crystal; space group; case; functional; remark; result
amorphous Si3N4 with 4.3 NH2 and 4.3 NH per nm²; -; reaction N-H* + Mo(NMe2)4 → N-Mo(NMe2)3* + HNMe2 (Mo(NMe2)4 = tetrakis(dimethylamido)molybdenum), 1.16 nm² cell; rev-vdW-DF2//r2SCAN+rVV10; "r2SCAN+rVV10 missed its lab check on barriers; its edge-sharing tetrahedra may be unusually reactive; one patch of a glass that a learned potential made; the slab has a lower form"; transition-state energy referenced to the reactants at infinite separation 0.03 eV
O vacancy filled by one H in amorphous InGaZnO4; -; charge -1, with H bonded to Ga at 1.59 Å, Zn at 1.88 Å, and 2.59 Å from the nearest O; r2SCAN; "a learned potential made the glass; this method's wavenumbers just missed their lab check"; "highest hydrogen mode frequency, harmonic 1807 cm⁻¹; q_Bader(H) -0.45 e"
N dangling bond (backed by two Al and one Ga) with added H near the interface of SiO2 on the polar faces of Al0.25Ga0.75N; -; 1.0 Å into the Al0.25Ga0.75N from interface 2, the N face, (000-1), of Al0.25Ga0.75N against SiO2; HISS; "one site in one model; a lower structure may be missing; not checked against measurements"; passivation energy referenced to molecular H2 (negative = exothermic, EF at mid-gap of Al0.25Ga0.75N) -2.53 eV
the reaction RhCl(PF3)2* + Al* → Rh(PF3)2* + AlCl* on Rh(211); -; -; RPBE//rev-vdW-DF2; "this method puts whole depositions too far uphill; a bond is so stretched that an adsorbate may be little more than its pieces"; reaction energy with each species adsorbed separately -0.99 eV
bond-breaking step SiH4* → SiH3* + H* on chlorine-precovered molybdenum (110), 5.3 Cl nm⁻²; -; 1.12 nm² cell; harmonic transition-state theory on optB88-vdW//rev-vdW-DF2; "the same calculation in rev-vdW-DF2 missed its lab check on clean surfaces' barriers; the layer rearranges into a higher form than its reference, and a lower one may exist; it may split as it lands"; "log₁₀ of the forward rate constant kf (s⁻¹) at 200 °C 12.8; log₁₀ of the forward rate constant kf (s⁻¹) at 300 °C 12.9; log₁₀ of the forward rate constant kf (s⁻¹) at 400 °C 13.0"
the gas-phase reaction AsMe2F → AsMe2 + F; -; -; ωB97M-V//PBE0-D3(BJ); -; "BDE_298 453.3 kJ mol⁻¹; reaction Gibbs energy, ΔrG, at T = 298 K and p = 1 bar 413 kJ mol⁻¹; reaction Gibbs energy, ΔrG, at T = 500 K and p = 1 bar 385 kJ mol⁻¹; reaction Gibbs energy, ΔrG, at T = 700 K and p = 1 bar 358 kJ mol⁻¹"
NiSi; Pnma; MnP-type structure, axes b < a < c, in shear on (101) along [010], other stresses relaxed; r2SCAN; "not well converged with the k-mesh, so an early peak may not be real; past the peak, where the crystal may have given way"; τ_true at shear strain γ = 11.8% 11.9 GPa
clean silicon-terminated germanium (001) surface, 2×1; -; "reaction Ge2H6(g) → GeH3* + GeH3* (dissociative adsorption; the two halves go to facing atoms of two dimer rows) at whichever two nearby dimer atoms give the lowest path (bare Si and bare Si), 2.56 nm² cell"; HSE06-D3(BJ)//r2SCAN+rVV10; "r2SCAN+rVV10 missed its lab check on barriers; a state with two lone dangling bonds may have a lower, spin-polarized form"; "activation barrier from the adsorbed state 0.57 eV; apparent barrier referenced to separated reactants -0.31 eV; reverse activation barrier Ea(rev) 2.11 eV; overall energy barrier (largest rise from any state to a later one) 0.57 eV"
cubic Y2O3; Ia-3; vacancy of O, net spin 0 μB at charge +2 and 1 μB at charge +1; r2SCAN; such barriers missed their lab check, and real ones can be far lower; electron capture barrier from Marcus theory (initial charge state +2) 0.54 eV
MoOCl* → MoCl* + O* on the Si-terminated (10-11) surface of hexagonal MoSi2; -; -; rev-vdW-DF2; this method missed its lab check; activation barrier relative to the adsorbed reactant 0.37 eV
bond scission of adsorbed CH3NHCH that gives CH3NHC* and H* on nickel (111); -; -; harmonic transition-state theory on r2SCAN+rVV10//rev-vdW-DF2; the same calculation in rev-vdW-DF2 missed its lab check on barriers; "log₁₀ of the forward rate constant kf (s⁻¹) at 200 °C 12.5; log₁₀ of the forward rate constant kf (s⁻¹) at 300 °C 12.8; log₁₀ of the forward rate constant kf (s⁻¹) at 400 °C 13.0; log10 kb (s⁻¹ per site, unit coverages) at 300 °C 5.6"
CHF2CH2 + H⁻ channel of DEA to gaseous CH3CHF2; -; parent molecule: 1,1-difluoroethane; ωB97M-V//ωB97X-D3(BJ); not checked against measurements; thermochemical threshold Eth(0 K) 3.68 eV
gas-phase reaction AlH(CH3)2 + SiH3N(CH3)2 → AlH(N(CH3)2)(CH3) + SiH3CH3; -; -; ωB97M-V//ωB97X-D3(BJ); not checked against measurements; "molar reaction enthalpy ΔrH at T = 298 K -49.5 kJ mol⁻¹; reaction Gibbs energy ΔrG at 100 °C and 1 bar -40.1 kJ mol⁻¹; reaction Gibbs energy ΔrG at 200 °C and 1 bar -37.9 kJ mol⁻¹; reaction Gibbs energy ΔrG at 300 °C and 1 bar -35.8 kJ mol⁻¹; reaction Gibbs energy ΔrG at 400 °C and 1 bar -33.7 kJ mol⁻¹"
interstitial Na impurity in a-Si:H with hydrogen concentration of 10 at.%; -; Fermi level at mid-gap; r2SCAN+rVV10 on r2SCAN geometries; "not checked against measurements; a learned potential made the glass"; energetically favoured charge state 1 e
elemental silicon (Si); -; Pd substitutional (PdSi), net spin 0 μB at charge 0 and 1 μB at charge -1; HISS; "the spin is unsure; the carrier changes its orbital on the way; such barriers missed their lab check, and real ones can be far lower"; electron capture barrier from Marcus theory (initial charge state 0) 0.07 eV
clean arsenic-terminated silicon (001) surface, 2×1; -; reaction Sb2(g) → Sb2* (adsorption of a growth species), 2.36 nm² cell; RPBE//r2SCAN+rVV10; "not checked against measurements; includes a rearrangement of the surface"; Ead (< 0 for a bound adsorbate) -1.51 eV
clean W(110) surface; -; "C atom (bonded to H, N and C, and to W of the surface; one of 2 alike) of intact adsorbed 1,3-dimethylimidazol-2-ylidene, coverage 0.88 per nm²"; PBEsol ΔSCF on r2SCAN+rVV10 geometries; its lab check passed, but had no case like this; carbon 1s electron binding energy below the Fermi level after calibration against a single experimental peak 285.35 eV
an isolated pair of neutral S and Re atoms; -; lowest electronic state found, classical scattering by the repulsive part of the potential, by centre-of-mass energy; scalar-relativistic MP2; not checked against measurements; "diffusion cross-section Q⁽¹⁾ at E = 100 eV 3.98 Å²; diffusion cross-section Q⁽¹⁾ at E = 300 eV 2.52 Å²; diffusion cross-section Q⁽¹⁾ at E = 1000 eV 1.34 Å²; diffusion cross-section Q⁽¹⁾ at E = 3000 eV 0.690 Å²"
amorphous In-Ga-Zn-O (In:Ga:Zn = 5:1:3); -; "O atom (bonded to 2 In and 2 Zn; 3.59 Å from the defect) (the lower in coupling of 2 such) at interstitial H (charge +1; as a hydroxyl; nearest metals Zn at 2.6 Å, In at 2.8 Å, Zn at 2.8 Å, In at 2.9 Å and Ga at 3.0 Å)"; LAK on r2SCAN geometries; "such values missed their lab check; a learned potential made the glass; includes a lasting rearrangement of the glass; the sign means little, as η is near 1"; ¹⁷O NMR quadrupolar coupling parameter C_Q -1.62 MHz
clean Co(0001) surface; -; "surface Co atom (bonded to H and 9 Co, and to Si of the adsorbate; 0.1 Å above the adsorbate-free surface's top heavy atom; one of 3 alike) beside reacted SiH4 (split into SiH3 (on Co) and H (on Co)), coverage 1.19 per nm²"; r2SCAN+rVV10; other products may be lower; "r(Co-H) 1.63 angstrom; shortest Co–Co bond length 2.42 angstrom; longest Co–Co bond length 2.59 angstrom; distance from surface Co to the bonded Si atom of the adsorbate 2.25 angstrom"
reaction TiCpCl3* → TiCl3* + (Cp)* on Si-terminated C54-TiSi2(111) precovered with 8.8 Cl per nm²; -; 1.36 nm² cell; harmonic transition-state theory on RPBE//rev-vdW-DF2; "the surface itself rearranges; counts from the reactant's rearranged layer; the top may be too high, as its layer is in a higher form than the reactant's; the search may have missed a lower arrangement of the layer; may include a further rebuilding of the surface; a lower path may have been missed; only an estimate, as no saddle converged; may be too fast, as any rise to the separated fragments isn't counted"; log10 of the reactive uptake coefficient at 300 °C, excluding site blocking by the layer -46.3
water-induced Sn–N bond breaking at an oxidized tin nitride surface under aqueous conditions (cluster model: Sn(OH)3-NHSn(OH)3); -; 3 further explicit waters, in pure water, hydrolysis; ωB97M-V/SMD//B3LYP-D4; "this method missed its lab check; the metal has fewer neighbors than in many solids, so may react far more easily than its film; the metal may hold too few waters; ωB97M-V's barriers on metals are below measured ones; forms with a further bridge, which can be much lower, were left out"; "gas-phase electronic energy component of the Gibbs free energy of activation at 25 °C 66.1 kJ mol⁻¹; continuum solvation correction ΔΔG_solv to the free-energy barrier at 25 °C -8.5 kJ mol⁻¹; ΔZPVE term in ΔG‡ (25 °C) -5.4 kJ mol⁻¹; thermal enthalpy component of the free energy barrier at 25 °C 0.8 kJ mol⁻¹; entropic component of the activation free energy (−TΔS, 25 °C) -2.2 kJ mol⁻¹"
an isolated pair of neutral Li and Os atoms; -; lowest electronic state found, positive if the Os end is positive; scalar-relativistic r2SCAN; -; "dipole moment at a separation of 1.5 Å -2.51 D; dipole moment at a separation of 1.6 Å -2.80 D; dipole moment at a separation of 1.8 Å -3.25 D; dipole moment at a separation of 2 Å -3.64 D"
Mo(C6H6)(CO) + CO dissociation channel of the isolated Mo(C6H6)(CO)2 molecule; -; -; PBE0-D3(BJ)//ωB97X-D3(BJ); not checked against measurements; energy required to break the bond at T = 0 K 2.22 eV
amorphous In-Ga-Zn-O (In:Ga:Zn = 3:2:1); -; "O atom (bonded to 1 In and 2 Ga; 2.52 Å from the defect) at interstitial H (charge -1; as a hydroxyl; nearest metals Ga at 2.4 Å, In at 2.8 Å, In at 2.9 Å, In at 3.1 Å and Ga at 3.1 Å)"; HSE06 on r2SCAN geometries; "such values missed their lab check; a learned potential made the glass; metals trap two of the electrons, and in HSE06 such forms are almost never as stable as charge +1; includes a lasting rearrangement of the glass"; ¹⁷O NMR quadrupolar coupling parameter C_Q 5.07 MHz
Cl_O in amorphous In-Zn oxide (In:Zn = 2:1); -; at an O site originally bonded to In at 2.10 Å, In at 2.18 Å, In at 2.26 Å, In at 2.26 Å, Fermi level at the conduction band minimum, against ½Cl2 and ½O2; HSE06 (relaxed in HSE06); "a learned potential made the glass; not checked against measurements; one site in one model"; formation energy in charge state +1 0.84 eV
gas-phase reaction InMe2(Me-amd) → InMe2 + Me-amd; -; Me-amd: N,N'-dimethylacetamidinato; a collision-limit estimate on PBE0-D3(BJ); not checked against measurements; "upper-limit estimate of log10(k∞ / s⁻¹) at T = 200 °C -17.4; upper-limit estimate of log10(k∞ / s⁻¹) at T = 300 °C -10.9; upper-limit estimate of log10(k∞ / s⁻¹) at T = 400 °C -6.3"
the reaction Al(CH3CH(CH2)CH3)Br* → Al(CH3CH(CH2)CH3)* + Br* on Al-terminated Al3Ta(110); -; -; optB88-vdW//rev-vdW-DF2; this method puts whole depositions too far uphill; reaction energy with each species adsorbed separately 0.39 eV
polar orthorhombic (Pca21) Hf0.5Zr0.5O2 with Y on 6.25% of the cation sites and compensating vacancies on 1.56% of the O sites; -; clamped to the polar phase's (001) plane at 0% biaxial strain, in its own lowest orientation, one quasi-random Hf15Zr15Y2O63 cell; LDA; not checked against measurements; "min(apc, bpc, cpc) 5.012 angstrom; pseudocubic lattice parameter bpc, with apc ≤ bpc ≤ cpc 5.042 angstrom; max(apc, bpc, cpc) 5.207 angstrom"
neutral He atom interacting with a neutral Fe atom in vacuum; -; lowest electronic state found; scalar-relativistic r2SCAN; -; "HOMO energy at 1.2 Å -4.12 eV; HOMO energy at 1.3 Å -3.99 eV; HOMO energy at 1.4 Å -3.99 eV; HOMO energy at 1.5 Å -3.84 eV; HOMO energy at 1.6 Å -3.74 eV; HOMO energy at 1.8 Å -4.05 eV"
the gas-phase reaction MoF6 + SiH(NH2)3 → MoHF5 + SiF(NH2)3; -; "second reactant: a molecular model of a hydride on nitride; surface modeled: silicon nitride"; transition-state theory with Eckart tunneling on r2SCAN-D4//ωB97X-D3(BJ); not checked against measurements; "base-10 logarithm of the limiting high-pressure rate constant k∞ in cm³ molecule⁻¹ s⁻¹ at 100 °C -18.1; base-10 logarithm of the limiting high-pressure rate constant k∞ in cm³ molecule⁻¹ s⁻¹ at 200 °C -17.4; base-10 logarithm of the limiting high-pressure rate constant k∞ in cm³ molecule⁻¹ s⁻¹ at 300 °C -16.9; base-10 logarithm of the limiting high-pressure rate constant k∞ in cm³ molecule⁻¹ s⁻¹ at 400 °C -16.5"
H/Ru(0001) (θ = 1 ML, fcc hollows); -; "reaction SiMe3(NMe2) → C5H14NSi* + H* (by C-H scission; SiMe3(NMe2) = (dimethylamino)trimethylsilane), 1.01 nm² cell, gas at 10 Pa"; transition-state theory on optB88-vdW//r2SCAN+rVV10; "r2SCAN+rVV10 missed its lab check on sticking probabilities; a structure isn't fully relaxed; another reaction may be faster; assumes that the H is carried off; the saddle may be that of another motion"; "log10(net TOF / s⁻¹) at 150 °C, without competing reactions -8.1; log10(net TOF / s⁻¹) at 250 °C, without competing reactions -6.7; log10(net TOF / s⁻¹) at 350 °C, without competing reactions -5.8; log10(net TOF / s⁻¹) at 450 °C, without competing reactions -5.0"